Relaxed structures from a DFT study of an O vacancy near the interface of ZrO2/SiO2 on Si(001)

They can include metastable forms and reference structures, such as a clean host or a free molecule. Learned potentials proposed many of the starting structures, and made any amorphous part.

A periodic cell (H4O129Si122Zr33, charge +2), relaxed in r2SCAN:
288
Lattice="10.8885 0 0 0 10.8885 0 1.0815 -0.3679 38.1182" pbc="T T T"
O 2.873 2.736 0.178
O 8.325 8.118 0.231
Si 4.062 3.852 0.284
Si 2.021 7.057 0.34
Si 9.467 9.276 0.275
Si 1.613 1.736 0.443
Si 4.12 9.392 0.418
Si 7.199 6.987 0.53
Si 7.55 1.812 0.565
Si 9.216 3.593 0.626
Si 0.264 8.152 1.546
Si 2.847 0.05 1.635
Si 8.497 0.031 1.735
Si 5.701 2.777 1.662
Si 3.044 5.474 1.709
Si 8.325 5.392 1.817
Si 5.637 8.213 1.777
Si 0.121 2.77 1.887
Si 4.293 1.381 2.985
Si 9.804 6.804 3.003
Si 1.542 9.533 3.009
Si 1.585 4.172 3.075
Si 4.345 6.808 3.137
Si 7.047 9.587 3.065
Si 9.797 1.3 3.215
Si 6.942 4.106 3.17
Si 5.644 0.038 4.413
Si 2.947 2.746 4.394
Si 2.92 8.193 4.411
Si 8.419 8.173 4.389
Si 8.361 2.712 4.468
Si 0.229 5.496 4.458
Si 5.652 5.468 4.548
Si 0.269 10.836 4.516
Si 1.619 1.378 5.801
Si 6.993 1.37 5.808
Si 4.264 4.086 5.821
Si 9.748 4.099 5.792
Si 1.577 6.849 5.803
Si 7.066 6.84 5.814
Si 4.296 9.549 5.78
Si 9.746 9.502 5.816
Si 8.372 0 7.146
Si 2.96 0.023 7.187
Si 0.225 2.732 7.159
Si 5.646 2.736 7.172
Si 2.92 5.474 7.165
Si 8.4 5.455 7.188
Si 0.213 8.163 7.195
Si 5.672 8.194 7.163
Si 4.321 1.383 8.549
Si 9.725 1.366 8.502
Si 1.57 4.118 8.518
Si 7.008 4.09 8.524
Si 4.304 6.813 8.516
Si 1.578 9.534 8.523
Si 7.034 9.548 8.529
Si 9.748 6.812 8.562
Si 5.699 0.027 9.905
Si 11.062 -0.017 9.867
Si 8.354 2.71 9.891
Si 2.96 2.786 9.876
Si 11.103 5.446 9.919
Si 5.655 5.45 9.901
Si 2.957 8.184 9.892
Si 8.372 8.179 9.917
Si 1.567 1.381 11.108
Si 9.688 4.09 11.23
Si 1.589 6.824 11.248
Si 4.36 9.536 11.229
Si 7.03 1.361 11.321
Si 4.323 4.107 11.308
Si 6.993 6.819 11.261
Si 9.709 9.54 11.301
Si 2.97 0.087 12.451
Si 11.064 2.658 12.481
Si 2.966 5.517 12.646
Si 8.342 5.462 12.629
Si 11.11 8.173 12.622
Si 8.33 -0.038 12.741
Si 5.681 2.731 12.705
Si 5.683 8.185 12.679
Si 1.53 4.048 13.751
Si 1.67 9.604 13.783
Si 4.283 1.313 13.977
Si 9.785 1.325 13.966
Si 9.736 6.818 13.978
Si 7.013 4.121 14.077
Si 4.249 6.923 14.085
Si 7 9.487 14.2
Si 2.621 2.522 15.117
Si 10.945 5.187 15.13
Si 0.557 0.181 15.214
Si 8.731 2.965 15.25
Si 3.273 8.773 15.276
Si 5.095 10.406 15.298
Si 5.841 5.769 15.369
Si 8.241 7.85 15.515
O 1.565 1.391 15.645
O 9.851 4.082 15.718
O 7.058 6.766 15.799
H 0.851 5.814 16.207
O 3.048 3.339 16.449
O 8.18 2.189 16.572
O 11.194 10.236 16.601
H 5.378 -0.049 16.695
O 2.475 8.636 16.728
O 5.091 5.431 16.77
O 8.902 8.11 16.995
Si 1.274 9.352 17.585
O 6.475 3.583 17.907
Si 2.577 3.388 18.003
O 10.02 5.922 18.011
Si 7.85 2.741 18.064
O 1.056 3.989 18.11
Si 5.298 4.661 18.172
Si 9.772 7.508 18.244
O 11.211 8.246 18.276
O 9.217 3.492 18.549
O 2.655 1.899 18.599
O 3.816 4.209 18.681
Si 10.494 4.513 18.684
O 1.964 10.26 18.726
O 7.427 1.547 19.038
O 5.918 5.584 19.349
Si 2.056 0.76 19.56
O 8.981 7.735 19.666
O 11.445 1.266 19.942
O 6.632 10.116 20.021
Si 7.519 0.572 20.31
O 10.725 4.777 20.254
O 9.111 0.263 20.483
O 2.937 0.575 20.899
Si 6.353 5.205 20.865
Si 10.377 1.03 21.109
O 7.809 4.57 21.131
Si 9.178 8.009 21.261
Zr 5.95 8.831 21.346
O 5.28 4.15 21.507
O 6.325 6.67 21.578
O 10.364 8.971 21.588
O 7.072 1.224 21.712
O 3.251 5.747 21.757
O 10.009 2.415 21.935
Zr 9.709 4.474 21.864
O 4.11 8.234 21.993
O 9.317 6.615 22.136
O 7.831 8.6 22.067
O 2.844 3.14 22.221
O 1.515 7.656 22.237
Si 3.892 4.353 22.277
O 11.034 0.288 22.399
Si 2.989 7.165 22.468
O 5.328 10.316 22.633
Zr 3.147 1.026 22.821
O 11.279 4.808 23.213
Zr 0.658 9.22 23.175
Zr 7.553 6.634 23.39
O 2.547 9.956 23.363
Zr 6.574 0.865 23.608
O 4.887 1.972 23.679
O 1.598 1.806 23.834
O 3.849 4.57 23.939
Zr 10.415 1.542 24.037
O 8.834 4.874 24.003
O 6.441 5.01 23.951
O 8.396 2.013 24.093
O 3.306 7.182 24.139
O 5.86 7.613 24.146
Zr 1.834 3.827 24.239
Zr 4.41 9.194 24.205
Zr 10.398 6.026 24.812
O 11.429 7.837 24.762
O 10.609 10.604 24.829
O 8.69 7.465 24.86
O 6.211 10.151 24.963
Zr 7.505 3.631 25.147
Zr 5.007 5.938 25.113
O 3.703 0.323 25.167
O 10.969 3.083 25.352
O 1.351 5.472 25.561
O 6.574 1.682 25.654
Zr 4.521 2.218 25.822
O 2.692 3.032 26.019
O 5.568 4.018 26.104
Zr 2.104 7.316 26.108
O 3.704 8.75 26.123
O 6.67 6.276 26.473
O 8.543 9.795 26.598
O 3.72 6.037 26.658
O 9.742 5.994 26.697
Zr 6.754 -0.207 26.855
Zr 8.259 7.615 26.865
Zr 10.477 10.383 26.882
O 1.444 0.782 27.001
O 1.282 9.134 26.977
Zr 3.021 10.472 26.997
O 7.977 3.754 27.064
O 9.903 1.445 27.151
Zr 0.928 2.733 27.251
O 4.697 0.888 27.48
O 6.441 8.845 27.708
O 9.973 8.029 28.029
Zr 6.486 4.919 28.061
O 1.78 6.828 28.183
O 10.383 3.924 28.34
O 7.239 1.117 28.365
Zr 8.87 2.485 28.52
O 2.24 3.788 28.482
Zr 3.323 5.501 28.643
O 4.895 3.667 28.695
O 8.031 6.206 28.695
Zr 9.963 5.901 28.839
O 5.178 6.403 28.997
O 2.831 9.612 28.967
O 10.63 10.355 29.029
Zr 0.848 8.545 29.086
Zr 5.583 1.851 29.403
O 0.916 1.887 29.532
Zr 5.684 8.36 29.531
O 7.332 3.49 29.602
O 5.324 10.447 29.895
O 3.685 1.483 30.079
O 10.894 7.114 30.264
O 9.292 1.874 30.446
Zr 2.342 2.996 30.376
O 2.819 5.252 30.567
O 7.28 8.231 30.584
Zr 10.885 0.509 30.725
Zr 3.467 10.324 30.701
O 9.653 4.706 30.961
O 1.078 9.39 31.023
O 4.282 8.39 31.118
O 5.944 2.369 31.465
Zr 8.024 3.276 31.573
O 1.907 0.885 31.832
O 1.147 3.737 31.937
Si 7.574 8.442 32.146
O 3.65 3.414 32.154
Si 10.717 4.653 32.173
O 7.077 4.942 32.252
Zr 10.936 8.066 32.266
O 9.836 -0.204 32.365
O 9.009 7.83 32.465
O 11.445 6.048 32.649
O 7.338 9.982 32.557
Si 4.885 2.53 32.687
Zr 2.743 5.193 32.672
O 8.035 1.72 32.816
O 3.106 9.798 32.92
O 6.43 7.578 32.997
Si 8.433 0.191 33.098
O 4.217 1.097 33.091
Si 2.703 0.46 33.205
O 4.741 5.898 33.219
Zr 4.189 8.018 33.184
O 9.881 3.817 33.333
Si 6.394 5.901 33.315
O 5.469 3.263 34.027
O 11.167 8.7 34.132
O 1.899 0.781 34.535
O 2.312 5.151 34.601
O 8.341 0.057 34.728
O 7.208 5.803 34.716
O 3.247 7.573 34.884
Si 10.039 3.508 34.965
O 11.542 2.909 35.327
O 8.838 2.532 35.403
O 3.521 2.509 35.532
O 9.205 7.488 35.452
Si 5.152 2.754 35.559
O 9.648 4.936 35.616
Si 2.331 6.416 35.602
Si 10.708 8.137 35.57
Si 7.885 1.252 35.722
O 6.262 1.547 35.698
Si 1.975 1.958 35.657
Si 8.473 6.065 35.715
O 11.737 6.954 35.959
O 5.473 3.771 36.799
O 10.789 9.232 36.797
O 1.886 1.262 37.122
O 2.86 5.904 37.054
O 8.235 0.803 37.228
O 7.808 6.033 37.198
H 5.866 9.607 37.341
H 10.813 3.65 37.431
O 4.128 7.889 38.033

A periodic cell (H4O129Si122Zr33), relaxed in r2SCAN:
288
Lattice="10.8885 0 0 0 10.8885 0 1.0815 -0.3679 38.1182" pbc="T T T"
O 2.863 2.728 0.163
O 8.319 8.117 0.226
Si 4.047 3.849 0.29
Si 9.459 9.277 0.295
Si 1.602 1.731 0.442
Si 2.003 7.052 0.377
Si 4.106 9.384 0.434
Si 7.195 6.982 0.533
Si 7.536 1.81 0.586
Si 9.2 3.588 0.637
Si 2.833 0.048 1.635
Si 0.249 8.153 1.56
Si 8.487 0.027 1.745
Si 5.685 2.779 1.663
Si 3.036 5.465 1.719
Si 8.313 5.391 1.821
Si 5.631 8.204 1.777
Si 0.114 2.764 1.883
Si 4.281 1.379 2.993
Si 9.791 6.801 3.019
Si 1.534 9.532 3.023
Si 1.575 4.164 3.087
Si 4.34 6.802 3.147
Si 7.036 9.581 3.076
Si 9.791 1.297 3.223
Si 6.932 4.103 3.177
Si 5.632 0.033 4.412
Si 2.938 2.741 4.395
Si 2.914 8.188 4.41
Si 8.409 8.171 4.393
Si 8.353 2.709 4.466
Si 0.222 5.493 4.46
Si 0.262 10.837 4.521
Si 5.647 5.466 4.553
Si 1.613 1.376 5.811
Si 6.985 1.367 5.811
Si 4.256 4.082 5.827
Si 9.739 4.095 5.798
Si 1.57 6.847 5.81
Si 7.06 6.838 5.826
Si 4.287 9.544 5.788
Si 9.738 9.5 5.824
Si 8.364 -0.001 7.143
Si 2.954 0.02 7.186
Si 0.218 2.73 7.157
Si 5.639 2.733 7.168
Si 2.913 5.472 7.162
Si 8.396 5.452 7.188
Si 0.207 8.161 7.193
Si 5.664 8.192 7.163
Si 9.719 1.364 8.505
Si 1.563 4.117 8.521
Si 7.002 4.086 8.527
Si 4.296 6.811 8.521
Si 1.571 9.531 8.529
Si 7.029 9.548 8.534
Si 4.316 1.381 8.554
Si 9.744 6.809 8.567
Si 5.694 0.026 9.9
Si 11.057 -0.019 9.862
Si 8.349 2.709 9.883
Si 2.955 2.785 9.869
Si 5.649 5.448 9.894
Si 11.098 5.444 9.917
Si 2.951 8.181 9.887
Si 8.367 8.178 9.911
Si 1.561 1.383 11.109
Si 9.683 4.086 11.232
Si 4.353 9.537 11.231
Si 7.027 1.361 11.321
Si 4.317 4.106 11.307
Si 1.584 6.822 11.251
Si 6.989 6.817 11.259
Si 9.705 9.539 11.302
Si 2.966 0.087 12.438
Si 11.059 2.657 12.472
Si 2.963 5.515 12.641
Si 8.337 5.462 12.616
Si 11.108 8.174 12.615
Si 8.327 -0.036 12.733
Si 5.677 2.73 12.696
Si 5.678 8.183 12.668
Si 1.527 4.042 13.752
Si 1.666 9.609 13.783
Si 4.277 1.312 13.971
Si 9.781 1.328 13.969
Si 9.731 6.817 13.973
Si 7.009 4.122 14.074
Si 4.25 6.919 14.085
Si 6.997 9.484 14.194
Si 2.621 2.517 15.108
Si 10.937 5.185 15.115
Si 0.554 0.185 15.203
Si 8.726 2.97 15.236
Si 3.273 8.771 15.26
Si 5.089 10.4 15.283
Si 5.843 5.768 15.356
Si 8.235 7.849 15.5
O 1.565 1.39 15.653
O 9.844 4.086 15.724
O 7.055 6.767 15.808
H 0.842 5.814 16.195
O 3.052 3.332 16.448
O 8.175 2.198 16.569
O 11.19 10.245 16.6
H 5.364 -0.055 16.683
O 2.478 8.643 16.724
O 5.098 5.422 16.766
O 8.901 8.111 16.988
Si 1.274 9.359 17.572
O 6.475 3.579 17.935
Si 2.581 3.387 17.995
O 10.02 5.926 18.02
Si 7.855 2.74 18.061
O 1.06 3.99 18.112
Si 5.3 4.664 18.17
Si 9.772 7.516 18.233
O 11.213 8.252 18.27
O 2.657 1.904 18.609
O 9.221 3.491 18.552
O 3.817 4.212 18.679
Si 10.497 4.514 18.681
O 1.962 10.261 18.725
O 7.443 1.538 19.034
O 5.915 5.593 19.347
Si 2.056 0.758 19.561
O 8.984 7.749 19.66
O 11.446 1.264 19.947
O 6.634 10.117 20.026
Si 7.524 0.573 20.312
O 10.73 4.774 20.253
O 9.114 0.26 20.494
O 2.936 0.573 20.901
Si 6.362 5.211 20.859
Si 10.38 1.03 21.116
O 7.815 4.57 21.121
Si 9.184 8.014 21.255
Zr 5.956 8.832 21.354
O 5.287 4.158 21.504
O 6.34 6.675 21.574
O 10.373 8.97 21.589
O 7.071 1.229 21.71
O 3.255 5.751 21.751
O 10.015 2.418 21.936
Zr 9.716 4.477 21.866
O 4.112 8.236 21.972
O 9.318 6.617 22.125
O 7.842 8.608 22.07
O 2.854 3.141 22.217
O 1.52 7.657 22.238
Si 3.897 4.359 22.272
O 11.034 0.288 22.404
Si 2.995 7.171 22.464
O 5.328 10.321 22.636
Zr 3.156 1.026 22.824
O 11.288 4.812 23.211
Zr 0.66 9.22 23.182
Zr 7.566 6.643 23.394
O 2.551 9.954 23.361
Zr 6.58 0.868 23.613
O 4.894 1.977 23.675
O 1.605 1.806 23.827
O 3.855 4.58 23.931
O 6.452 5.018 23.939
Zr 10.422 1.543 24.049
O 8.845 4.878 24.001
O 8.403 2.013 24.088
O 3.319 7.19 24.132
O 5.868 7.624 24.135
Zr 1.842 3.828 24.24
Zr 4.415 9.202 24.212
Zr 10.406 6.022 24.825
O 11.439 7.833 24.763
O 10.613 10.603 24.828
O 8.703 7.465 24.865
O 6.224 10.153 24.963
Zr 7.509 3.633 25.146
Zr 5.016 5.942 25.107
O 3.712 0.322 25.156
O 10.979 3.09 25.349
O 6.582 1.684 25.648
O 1.365 5.472 25.561
Zr 4.53 2.215 25.826
O 2.703 3.029 26.007
O 5.576 4.019 26.081
Zr 2.118 7.314 26.119
O 3.711 8.755 26.126
O 6.685 6.273 26.46
O 3.738 6.037 26.648
O 8.558 9.786 26.606
O 9.757 5.995 26.704
Zr 6.763 -0.219 26.865
Zr 8.271 7.608 26.88
Zr 10.485 10.399 26.895
O 1.45 0.786 26.98
O 1.279 9.133 26.976
Zr 3.02 10.472 27.006
O 9.907 1.457 27.141
O 7.986 3.756 27.055
Zr 0.938 2.738 27.267
O 4.703 0.882 27.466
O 6.454 8.836 27.703
Zr 6.491 4.917 28.057
O 9.972 8.004 28.07
O 1.822 6.848 28.179
O 7.253 1.121 28.345
O 10.387 3.932 28.338
Zr 8.881 2.488 28.532
O 2.254 3.784 28.464
O 4.904 3.668 28.659
Zr 3.34 5.497 28.656
O 8.029 6.205 28.695
Zr 9.964 5.897 28.873
O 5.2 6.401 29.001
O 2.817 9.651 28.97
O 10.622 10.357 29.017
Zr 0.848 8.544 29.099
Zr 5.59 1.851 29.397
O 0.907 1.893 29.504
O 7.325 3.485 29.588
Zr 5.728 8.358 29.559
O 5.358 10.475 29.86
O 3.694 1.495 30.058
O 10.97 7.063 30.265
O 9.278 1.874 30.447
Zr 2.34 3.005 30.386
O 2.812 5.207 30.545
O 7.35 8.252 30.566
Zr 10.893 0.513 30.732
Zr 3.509 10.334 30.698
O 9.621 4.702 30.95
O 1.042 9.401 31.015
O 4.328 8.438 31.088
O 5.925 2.377 31.45
Zr 7.993 3.264 31.586
O 1.904 0.905 31.805
O 1.107 3.708 31.906
O 3.638 3.427 32.149
Si 7.644 8.421 32.143
Si 10.681 4.61 32.165
O 7.062 4.92 32.262
Zr 11.06 8.015 32.306
O 9.873 -0.084 32.407
O 9.099 7.837 32.428
O 7.408 9.962 32.555
Si 4.861 2.536 32.677
Zr 2.698 5.24 32.698
O 11.396 5.982 32.689
O 7.971 1.719 32.83
O 6.476 7.556 32.944
O 3.054 9.794 32.886
Si 8.441 0.21 33.116
O 4.204 1.084 33.051
Si 2.684 0.458 33.183
O 4.743 5.901 33.237
Zr 4.089 7.975 33.191
O 9.84 3.764 33.314
Si 6.391 5.914 33.31
O 5.457 3.241 34.024
O 11.165 8.731 34.152
O 1.889 0.785 34.516
O 2.328 5.178 34.632
O 8.335 0.068 34.744
O 7.215 5.808 34.709
Si 10.021 3.498 34.956
O 3.292 7.612 34.986
O 11.526 2.904 35.31
O 8.816 2.541 35.422
O 3.507 2.503 35.521
O 9.209 7.495 35.453
Si 1.962 1.954 35.649
Si 5.137 2.752 35.561
O 9.655 4.943 35.58
Si 2.35 6.444 35.637
Si 10.708 8.154 35.586
Si 7.868 1.255 35.743
O 6.246 1.545 35.714
Si 8.477 6.07 35.707
O 11.744 6.976 35.965
O 5.454 3.774 36.798
O 10.78 9.245 36.816
O 1.873 1.259 37.112
O 2.831 5.895 37.093
O 8.223 0.803 37.243
O 7.823 6.022 37.193
H 10.78 3.636 37.431
H 5.847 9.595 37.351
O 4.113 7.879 38.059

A periodic cell (H4O129Si122Zr33, charge +1, net moment 1 μB), relaxed in r2SCAN:
288
Lattice="10.8885 0 0 0 10.8885 0 1.0815 -0.3679 38.1182" pbc="T T T"
O 2.878 2.73 0.145
O 8.327 8.11 0.196
Si 4.064 3.848 0.301
Si 9.466 9.272 0.29
Si 2.02 7.06 0.358
Si 4.116 9.388 0.43
Si 1.62 1.735 0.457
Si 7.197 6.99 0.544
Si 7.548 1.81 0.583
Si 9.21 3.588 0.639
Si 0.262 8.151 1.548
Si 2.845 0.047 1.637
Si 8.496 0.025 1.738
Si 5.699 2.774 1.666
Si 3.044 5.473 1.71
Si 8.322 5.393 1.818
Si 5.636 8.213 1.781
Si 0.126 2.769 1.887
Si 4.291 1.379 2.996
Si 9.801 6.802 3.014
Si 1.542 9.53 3.019
Si 1.584 4.173 3.086
Si 4.346 6.805 3.145
Si 7.045 9.586 3.077
Si 9.8 1.297 3.219
Si 6.943 4.104 3.176
Si 5.642 0.036 4.415
Si 2.946 2.746 4.392
Si 2.921 8.189 4.41
Si 8.418 8.173 4.389
Si 8.363 2.709 4.463
Si 0.231 5.497 4.459
Si 5.654 5.467 4.549
Si 0.27 10.836 4.517
Si 1.621 1.378 5.807
Si 6.994 1.371 5.811
Si 4.264 4.085 5.826
Si 9.747 4.097 5.795
Si 7.068 6.84 5.821
Si 1.578 6.851 5.81
Si 4.295 9.545 5.787
Si 9.746 9.502 5.822
Si 8.372 0.001 7.141
Si 2.961 0.023 7.183
Si 0.226 2.732 7.154
Si 5.647 2.736 7.167
Si 2.92 5.475 7.16
Si 8.403 5.454 7.184
Si 0.214 8.164 7.192
Si 5.672 8.193 7.16
Si 9.727 1.366 8.503
Si 1.571 4.118 8.518
Si 7.009 4.089 8.525
Si 4.304 6.813 8.519
Si 1.578 9.535 8.527
Si 7.036 9.55 8.531
Si 4.323 1.383 8.551
Si 9.751 6.811 8.564
Si 5.701 0.027 9.897
Si 11.064 -0.016 9.86
Si 8.355 2.712 9.88
Si 2.962 2.787 9.866
Si 11.104 5.445 9.913
Si 5.656 5.45 9.892
Si 2.958 8.183 9.885
Si 8.374 8.181 9.908
Si 1.568 1.385 11.107
Si 9.689 4.089 11.228
Si 1.59 6.824 11.248
Si 4.359 9.54 11.229
Si 7.033 1.363 11.317
Si 4.324 4.108 11.304
Si 6.995 6.821 11.256
Si 9.711 9.541 11.299
Si 2.972 0.089 12.436
Si 11.064 2.659 12.467
Si 2.968 5.516 12.637
Si 8.345 5.466 12.611
Si 11.113 8.176 12.613
Si 8.333 -0.034 12.731
Si 5.683 2.731 12.692
Si 5.683 8.185 12.665
Si 1.532 4.044 13.748
Si 1.671 9.611 13.781
Si 4.284 1.314 13.968
Si 9.787 1.331 13.966
Si 9.736 6.82 13.972
Si 7.017 4.125 14.066
Si 4.255 6.92 14.081
Si 7.001 9.488 14.191
Si 2.625 2.517 15.101
Si 10.942 5.187 15.112
Si 0.56 0.189 15.199
Si 8.732 2.977 15.229
Si 5.851 5.77 15.348
Si 3.277 8.772 15.257
Si 5.093 10.401 15.282
Si 8.236 7.853 15.496
O 1.571 1.391 15.658
O 9.85 4.089 15.731
O 7.059 6.769 15.812
H 0.845 5.814 16.195
O 3.057 3.335 16.443
O 8.175 2.208 16.564
O 11.193 10.248 16.599
H 5.367 -0.055 16.684
O 2.481 8.64 16.724
O 5.109 5.416 16.762
O 8.899 8.114 16.992
Si 1.276 9.357 17.563
Si 2.583 3.39 17.985
O 6.472 3.57 17.962
O 10.021 5.929 18.024
Si 7.858 2.74 18.054
O 1.061 3.988 18.113
Si 5.297 4.662 18.164
Si 9.774 7.519 18.227
O 11.213 8.257 18.276
O 2.66 1.909 18.608
O 9.218 3.493 18.563
O 3.814 4.216 18.68
Si 10.498 4.514 18.669
O 1.962 10.258 18.725
O 7.464 1.53 19.029
O 5.906 5.593 19.351
Si 2.052 0.76 19.543
O 8.991 7.743 19.668
O 11.442 1.266 19.939
O 6.638 10.116 20.028
O 10.728 4.771 20.249
Si 7.528 0.573 20.307
O 9.112 0.25 20.521
O 2.927 0.577 20.895
Si 6.343 5.202 20.857
Si 10.386 1.027 21.111
O 7.801 4.577 21.146
Si 9.178 8.005 21.258
Zr 5.95 8.821 21.33
O 5.276 4.145 21.51
O 6.31 6.662 21.586
O 10.351 8.974 21.619
O 7.062 1.234 21.704
Zr 9.712 4.473 21.846
O 3.247 5.747 21.764
O 10.014 2.41 21.945
O 4.11 8.234 22.009
O 9.322 6.612 22.14
O 7.823 8.585 22.065
O 2.833 3.143 22.224
O 1.514 7.657 22.246
Si 3.887 4.351 22.276
O 11.063 0.294 22.4
Si 2.987 7.165 22.475
O 5.339 10.305 22.628
Zr 3.135 1.025 22.806
O 11.275 4.804 23.217
Zr 0.66 9.224 23.182
Zr 7.549 6.621 23.38
O 2.554 9.957 23.37
Zr 6.57 0.865 23.595
O 4.878 1.963 23.673
O 1.602 1.809 23.848
O 3.849 4.564 23.942
Zr 10.417 1.546 24.033
O 8.831 4.872 24.01
O 6.436 5.001 23.958
O 8.395 2.008 24.095
O 3.303 7.176 24.146
Zr 1.832 3.829 24.241
O 5.859 7.602 24.156
Zr 4.417 9.189 24.202
Zr 10.394 6.028 24.805
O 11.426 7.841 24.77
O 10.608 10.607 24.832
O 8.683 7.461 24.857
O 6.212 10.151 24.961
Zr 7.506 3.628 25.148
Zr 5.005 5.934 25.118
O 3.705 0.321 25.18
O 10.966 3.08 25.358
O 6.569 1.683 25.649
O 1.346 5.474 25.561
Zr 4.517 2.215 25.815
O 2.691 3.035 26.027
O 5.567 4.016 26.115
Zr 2.102 7.316 26.11
O 3.704 8.748 26.125
O 6.666 6.277 26.481
O 8.541 9.797 26.598
O 3.716 6.035 26.663
O 9.741 5.997 26.694
Zr 6.754 -0.2 26.849
Zr 8.258 7.615 26.86
Zr 10.477 10.379 26.883
O 1.446 0.78 27.008
O 1.286 9.135 26.983
Zr 3.025 10.471 27
O 7.976 3.754 27.067
O 9.904 1.441 27.16
Zr 0.929 2.731 27.253
O 4.698 0.895 27.485
O 6.434 8.856 27.71
O 9.975 8.039 28.02
Zr 6.488 4.919 28.066
O 1.776 6.826 28.188
O 10.384 3.925 28.34
O 7.237 1.121 28.367
Zr 8.871 2.487 28.523
O 2.237 3.793 28.49
Zr 3.324 5.503 28.648
O 4.895 3.676 28.711
O 8.034 6.208 28.695
Zr 9.966 5.904 28.836
O 5.177 6.409 28.997
O 2.84 9.607 28.974
O 10.634 10.356 29.035
Zr 0.85 8.546 29.09
Zr 5.583 1.854 29.41
O 0.92 1.887 29.537
Zr 5.671 8.367 29.528
O 7.337 3.494 29.607
O 5.322 10.453 29.91
O 3.683 1.485 30.079
O 10.883 7.123 30.261
O 9.3 1.876 30.446
Zr 2.342 2.997 30.379
O 2.828 5.264 30.577
O 7.261 8.227 30.585
Zr 10.885 0.509 30.73
Zr 3.463 10.328 30.71
O 9.663 4.714 30.959
O 1.082 9.388 31.029
O 4.274 8.389 31.125
O 5.942 2.379 31.469
Zr 8.031 3.284 31.581
O 1.908 0.883 31.836
O 1.153 3.747 31.942
Si 7.558 8.443 32.147
O 3.644 3.406 32.165
Si 10.722 4.666 32.178
O 7.079 4.951 32.247
Zr 10.91 8.085 32.277
O 9.826 -0.227 32.356
O 8.99 7.825 32.46
O 11.458 6.064 32.641
O 7.325 9.983 32.554
Si 4.89 2.529 32.699
Zr 2.751 5.18 32.68
O 8.043 1.714 32.797
O 3.109 9.799 32.926
O 6.42 7.581 33.006
Si 8.428 0.185 33.1
O 4.222 1.089 33.081
Si 2.704 0.462 33.214
O 4.741 5.896 33.212
Zr 4.196 8.025 33.196
O 9.881 3.828 33.33
Si 6.396 5.898 33.323
O 5.471 3.266 34.031
O 11.155 8.7 34.132
O 1.897 0.781 34.537
O 2.318 5.15 34.596
O 8.335 0.057 34.724
O 7.204 5.802 34.718
O 3.23 7.562 34.86
Si 10.039 3.509 34.971
O 11.545 2.911 35.311
O 8.834 2.528 35.377
O 9.196 7.486 35.435
O 3.52 2.51 35.51
Si 5.153 2.756 35.574
O 9.641 4.938 35.611
Si 2.322 6.409 35.614
Si 10.696 8.137 35.582
Si 7.884 1.252 35.732
O 6.261 1.542 35.684
Si 1.976 1.958 35.669
Si 8.466 6.066 35.731
O 11.723 6.941 35.932
O 5.478 3.773 36.801
O 10.794 9.229 36.798
O 1.889 1.26 37.122
O 2.857 5.911 37.053
O 8.243 0.81 37.227
O 7.8 6.035 37.202
H 5.861 9.603 37.347
H 10.786 3.626 37.427
O 4.127 7.887 38.019
